Calculated properties

[HSE06-D3(BJ)//r2SCAN+rVV10] wurtzite CoO(0001) with 5.7 bridging OH per nm² (a model of cobalt's native oxide), MoO2Cl2 adsorbed on a full inhibitor layer of butylphosphonic acid (bound by BuPO3H2 → PC4H10O3* + H*; 2.8 per nm²), less one molecule per cell,, 1.40 nm² cell (remark: not checked against measurements; includes a rearrangement of the surface): E_ads of the molecule (negative = bound) = -2.14 eV